Simulation summary

1. an O dangling bond (backed by one Si) with added H near the interface of SiO2 on Si0.75Ge0.25(001) strained to Si, 5.4 Å into the amorphous SiO2 from interface 1: r2SCAN (remark: one site in one model; a lower structure may be missing; the same calculation in HSE06 missed its lab check) binding energy (positive if bound) relative to interstitial H 5.4 Å into the amorphous SiO2 (Fermi level at the VBM of Si0.75Ge0.25) 4.14 eV, binding energy (positive if bound) relative to interstitial H 5.4 Å into the amorphous SiO2 (Fermi level at mid-gap of Si0.75Ge0.25) 3.97 eV, binding energy (positive if bound) relative to interstitial H 5.4 Å into the amorphous SiO2 (Fermi level at the CBM of Si0.75Ge0.25) 3.40 eV
2. Si dangling bond (backed by three O) with added H near the interface of SiO2 on Si(001) (model 3), distance from interface 2 into the amorphous SiO2: 3.6 Å: HSE06 (remark: one site in one model; a lower structure may be missing; this method missed its lab check) binding energy (positive if bound) relative to interstitial H 5.4 Å into the amorphous SiO2 (Fermi level at the VBM of Si) 2.34 eV, binding energy (positive if bound) relative to interstitial H 5.4 Å into the amorphous SiO2 (Fermi level at mid-gap of Si) 2.99 eV, binding energy (positive if bound) relative to interstitial H 5.4 Å into the amorphous SiO2 (Fermi level at the CBM of Si) 3.55 eV